{"compound": "GaN", "system": "point defect Sb_{N}, charge +2, spin 1, about C1 symmetry, nucleus: Ga with 3 N at 1.91 to 1.92 Å and 1 Sb at 2.44 Å, 2.44 Å from the atom with the most spin", "method": "PBEsol on HSE06 geometries", "remark": "the ground state is unsure; the isotropic part lacks core polarization", "isotropic hf interaction constant a of ⁶⁹Ga [MHz]": -26.9, "Ga-69 dipolar hyperfine constant A_dip (A∥ = A_iso + 2A_dip) [MHz]": 2.45}